Calculations on CaFe2F10 [Pc, No. 7] with HSE06 yield an electronic permittivity of 2.41, a refractive index of 1.55, a birefringence of 0.006, a reflectance below the gap of 0.047 and an electronic polarisability of 14.3 Å³ per formula unit. Calculations on ZrNbO4 [C2/m] with r2SCAN (remark: has imaginary modes) yield an electronic permittivity of 6.12, a refractive index of 2.47, a birefringence of 0.389, a reflectance below the gap of 0.180, an electronic polarisability of 12.7 Å³ per formula unit and a highest polar longitudinal frequency of 920 cm-1. With r2SCAN and HSE06, we obtain for vaterite-type GdBO3 [C2/c, No. 15] an electronic permittivity of 3.32, an ionic permittivity of 8.67, a refractive index of 1.82, a birefringence of 0.015, a reflectance below the gap of 0.085 and an electronic polarisability of 5.89 Å³ per formula unit. Measurements on GdBO3 (phase not stated) find a refractive index of 1.822 (at 589 nm, middle principal value). Calculations on FeAsP [Pmn21] with r2SCAN yield an electronic permittivity of 20.3, an ionic permittivity of 12.8, a refractive index of 4.51, a birefringence of 0.395, a reflectance below the gap of 0.406 and an electronic polarisability of 8.54 Å³ per formula unit.